Computed values

FePTe₃, nanosheet by WC (remark: doubtful) => work function 4.7 eV